DFT results

formula & case & functional & atomic volume [Å^3/atom] \\
\hline
chalcopyrite magnesium silicon arsenide & ε_biax = -1.5% in the (001) plane & DFT (r2SCAN) & 23.2 \\